DFT results

With r2SCAN+rVV10, we obtain for LuNiCuZn [R3m] a heat of formation of -0.30 eV atom⁻¹.
Calculations on PdAuSb2 [P-3m1] with r2SCAN+SOC yield a heat of formation of -0.23 eV atom⁻¹.
Calculations on Ge6SSe3Te2 [Pmm2] with SevenNet-0 (machine-learned potential) yield a heat of formation of -0.18 eV atom⁻¹.
With r2SCAN meta-GGA, we obtain for Sr2GeSiN4 [I-4] a heat of formation of -1.02 eV atom⁻¹.
Calculations on TiNH [F-43m] with RPA@r2SCAN yield a heat of formation of -0.80 eV atom⁻¹.
Calculations on SrCaHg2Sn2 [P3m1] with DFT (PBEsol) yield a heat of formation of -0.63 eV atom⁻¹.
With DFT (PBEsol), we obtain for V3C4 [Immm] (remark: doubtful: the cell's symmetry or starting geometry may have kept it from a lower structure) a heat of formation of 0.30 eV atom⁻¹.
Calculations on IrSbTe [P213] with SevenNet-0 (machine-learned potential) yield a heat of formation of -0.43 eV atom⁻¹.
With vdW-DF3-opt2, we obtain for Cu4Al [C2/m] (remark: doubtful: it includes the strain energy of another functional's geometry) a heat of formation of -0.15 eV atom⁻¹.
Calculations on Na2ZnSnSeS3 [Cm] with r2SCAN meta-GGA yield a heat of formation of -0.94 eV atom⁻¹.
Calculations on Fr2Tl2I3Br [Pm] with DFT (PBEsol) yield a heat of formation of -1.20 eV atom⁻¹.
With HSE06 hybrid DFT, we obtain for Ba2N2H [C2/c] a heat of formation of -0.52 eV atom⁻¹.
Calculations on SrAuSF [P4/nmm] with optB88-vdW yield a heat of formation of -2.10 eV atom⁻¹.
With r2SCAN meta-GGA, we obtain for Au2SbCuIn2 [P-4m2] a heat of formation of -0.06 eV atom⁻¹.
Calculations on Zn5S2Se2Te [Imm2] with r2SCAN meta-GGA yield a heat of formation of -0.82 eV atom⁻¹.
Calculations on CdN6 [C2] with optB88-vdW yield a heat of formation of 0.30 eV atom⁻¹. Experimentally, CdN6 (Pbca) has a formation enthalpy of 107.8 kcal/mol (298 K).